We ran N12 on the (11-20) surface of TiNa2TeO6 (No. 148) (5.4 Å film) (remark: doubtful: it includes the strain energy of another functional's geometry) and found that its surface energy is 0.71 J/m2. When VHf2Si2Ge (No. 65) is calculated with DFT (LDA), the density of states within about 0.4 eV of the Fermi level is 0.760 states/eV per atom. We ran DFT (r2SCAN) on V_Sr⁰ in PtIrSr6 (No. 163) (32-atom cell, from the pure elements) and found that its formation energy is 2.29 eV. We ran r²SCAN+D3(BJ)-ATM on S substituting for Se (site 4 of 8) in Cd4HgZn3Se8 (P3m1) (1 in 24) and found that its substitution energy is -0.32 eV.